Q: What does ωB97M-V with measured sublimation enthalpies and rev-vdW-DF2's formation energy of the solid give for the reaction Ti(C6H6)2(g) + 2 SiHCl3(g) + 20 H2(g) → TiSi2(s) + 12 CH4(g) + 6 HCl(g) (remark: this method missed its lab check)?
A: The enthalpy of reaction at 298 K is -9.52 eV.

Q: What does CCSD(T) with measured sublimation enthalpies give for the reaction 3 MoO2Br2(g) + 4 SiH4(g) → Mo(s) + 2 MoOBr3(g) + 4 SiO(g) + 8 H2(g)?
A: The enthalpy of reaction at 298 K is 4.23 eV.

Task: estimate the ωB97M(2) with measured sublimation enthalpies and rev-vdW-DF2's formation energy of the solid result for 2 Ni(PF3)4 (g) + 4 SiHCl3 (g) → Ni2Si (s) + 3 SiCl4 (g) + 8 PF3 (g) + 2 H2 (g) (remark: the same calculation in ωB97M-V missed its lab check).
Answer: enthalpy of reaction at 298 K 5.81 eV

Q: What does ωB97M(2) with measured sublimation enthalpies give for the reaction Ru(hfac)2(CO)2(g) + SiH4(g) → Ru(s) + SiH3OC(CF3)(CHC(CF3)(O))(g) + Hhfac(g) + 2 CO(g) (Hhfac: hexafluoroacetylacetone (enol), hfac: hexafluoroacetylacetonate) (remark: the same calculation in ωB97M-V missed its lab check)?
A: The enthalpy of reaction at 298 K is 1.28 eV.

Task: estimate the ωB97M-V with measured sublimation enthalpies and rev-vdW-DF2's formation energy of the solid result for the reaction MoH2Cp2(g) + 4 SiCl4(g) + 4 H2(g) → MoSi2(s) + 2 cyclo[CH(SiCl3)CHCHCHCH](g) + 10 HCl(g) (remark: this method missed its lab check).
Answer: enthalpy of reaction at 298 K 5.40 eV

Q: What does CCSD(T) with measured sublimation enthalpies give for the reaction Ni(Me-amd)2(g) + Al(C2H5)3(g) → Ni(s) + Al(Me-amd)(C2H5)2(g) + CH3NC(CH3)NCH2(g) + C2H6(g) (Me-amd: N,N'-dimethylacetamidinate)?
A: The enthalpy of reaction at 298 K is -1.66 eV.

Q: What does ωB97M(2) with measured sublimation enthalpies give for Pt(PF3)4 (g) + 4 O3 (g) = Pt (s) + 4 POF3 (g) + 4 O2 (g) (remark: the same calculation in ωB97M-V missed its lab check)?
A: The enthalpy of reaction at 298 K is -17.32 eV.

Q: What does ωB97M-V with measured sublimation enthalpies and rev-vdW-DF2's formation energy of the solid give for the reaction 7/6 [Al(N(CH3)2)3]2(g) + TiI4(g) → TiAl(s) + 4/3 AlI3(g) + 7/2 HN(CH3)2(g) + 7/2 CH3NCH2(g) (remark: this method missed its lab check)?
A: The enthalpy of reaction at 298 K is 7.12 eV.

Q: What does ωB97M(2) with measured sublimation enthalpies give for the reaction W(CO)6(g) + 2 (CH3)2NNH2(g) → W(s) + 3 CH3NCH2(g) + 3 CO2(g) + HCN(g) (remark: the same calculation in ωB97M-V missed its lab check)?
A: The enthalpy of reaction at 298 K is 0.32 eV.

Q: What does ωB97M(2) with measured sublimation enthalpies and rev-vdW-DF2's formation energy of the solid give for the reaction Ni(iPr-amd)2(g) + Al(C2H5)3(g) → NiAl(s) + HiPr-amd(g) + CH3CHCH2(g) + CH3CCH(g) + CH3CN(g) + 3 C2H4(g) + 3 H2(g) + 1/2 N2(g) (HiPr-amd: N,N'-diisopropylacetamidine, iPr-amd: N,N'-diisopropylacetamidinate) (remark: the same calculation in ωB97M-V missed its lab check)?
A: The enthalpy of reaction at 298 K is 4.16 eV.

Task: estimate the ωB97M-V with measured sublimation enthalpies and rev-vdW-DF2's formation energy of the solid result for the reaction 2 Ni(EtCp)2(g) + 3/2 [AlCl3]2(g) + 5/2 H2(g) → Ni2Al3(s) + 4 cyclo[C(CHCH3)CHCHCHCH](g) + 9 HCl(g) (remark: this method missed its lab check).
Answer: enthalpy of reaction at 298 K 11.50 eV

Q: What does ωB97M(2) with measured sublimation enthalpies and rev-vdW-DF2's formation energy of the solid give for the reaction of gaseous ScI3 with 5/6 Si3H8(g) to give solid ScSi, 3/2 SiI2(g) and 10/3 H2(g) (remark: the same calculation in ωB97M-V missed its lab check)?
A: The enthalpy of reaction at 298 K is 1.95 eV.

Q: What does ωB97M(2) with measured sublimation enthalpies give for the reaction Ir(CH2CHCH2)(CO)3(g) + 3 O2(g) → Ir(s) + 3 CO2(g) + 3 CO(g) + 5/2 H2(g) (remark: the same calculation in ωB97M-V missed its lab check)?
A: The enthalpy of reaction at 298 K is -10.80 eV.

Task: estimate the CCSD(T) with measured sublimation enthalpies result for the reaction RhCp(CO)2(g) + 29/4 O2(g) → Rh(s) + 7 CO2(g) + 5/2 H2O(g).
Answer: enthalpy of reaction at 298 K -32.94 eV

Q: What does ωB97M-V with measured sublimation enthalpies and rev-vdW-DF2's formation energy of the solid give for the reaction Ni(EtCp)2(g) + 4 AlH3(N(CH3)3)(g) → NiAl3(s) + Al(EtCp)(g) + EtCpH(g) + 4 N(CH3)3(g) + 11/2 H2(g) (EtCpH: 1-ethylcyclopentadiene) (remark: this method missed its lab check)?
A: The enthalpy of reaction at 298 K is -1.14 eV.

Task: estimate the CCSD(T) with measured sublimation enthalpies and rev-vdW-DF2's formation energy of the solid result for the conversion of 5 gaseous Ti(N(CH3)2)4 and 6 gaseous SiH3Cl into solid Ti5Si3, 3 gaseous SiH2Cl2, 20 gaseous CH3NCH2 and 16 gaseous H2.
Answer: enthalpy of reaction at 298 K 22.55 eV